rev-vdW-DF2 gives Zn [P63/mmc] an atomization energy per atom of 1.10 eV/atom. As measured, Zn (phase not stated) has a cohesive energy of 31.4 kcal/mol (latent heat of vaporization).